Computed values

DFT-LDA gives Cu2O (space group Pn-3m, No. 224) a calculated smallest direct gap of 0.680 eV. Measurements on Cu2O (Pn-3m) find a band gap of 2.17 eV (yellow series).
GGA-PBEsol predicts that Ga4Al2Sb2PN3 (space group Pm, No. 6) (+1.6% uniaxial strain along [001]) has a density of states within about 0.4 eV of the Fermi level of 0.222 states/eV per atom and a uniaxial stress, positive in tension of 1.911 GPa.
r²SCAN gives Cd3Ga8 (space group Immm, No. 71) an energy of formation of 0.11 eV/atom.
GGA-PBEsol gives a 2D sheet of NbTe2 (on the lattice of MoTe2) a mean distance to the nearest neighbour of 2.778 Å, a height between the outermost atoms of 3.823 Å and a mean distance from the Nb site to its 6 nearest neighbours of 2.778 Å.
PBE+rVV10L predicts that MoVS2Se2 (space group P-6m2) (-1.5% biaxial strain in the (0001) plane) has a net moment of 0.11 μB/atom.
SevenNet-l3i5 (machine-learned potential) gives Mo2CoNiP2 (space group P-62m) (at 3 GPa) a volume of 12.2 Å³/atom.
PBE0@PBE gives InGaAlP3 (space group P3m1, No. 156) (P3m1 order with 17% unlike pairs) a calculated band gap of 2.43 eV.
r²SCAN gives LaFeSi (space group P4/nmm, No. 129) (+0.5% uniaxial strain along [110]) a volume of 20.1 Å³/atom.
GGA-PBE predicts that ordered Rb0.5K0.5Cl (space group P4/mmm, No. 123) (+1% uniaxial strain along [100]) has an energy relative to the unstrained cell of 0.193 meV/atom and a uniaxial stress, positive in tension of 0.176 GPa.
MACE-MPA-0+D3(BJ) (machine-learned potential) gives Ba3SnTi2O9 (space group Amm2, No. 38) a shear modulus (Hill average) of 80.22 GPa, a Young's modulus (Hill average) of 197.2 GPa, a Poisson's ratio (Hill average) of 0.229, a longitudinal speed of sound in a polycrystal of 6.021 km/s, a transverse speed of sound in a polycrystal of 3.570 km/s and an elastic Debye temperature of 493.7 K.
GGA-PBEsol gives HfVMo2 (space group P2/m, No. 10) (remark: without LO-TO splitting) a top optical phonon of 265 cm-1.
GGA-PBE predicts that AuCu3-type YIn3 has a density of states within about 0.2 eV of the Fermi level of 0.465 states/eV per atom.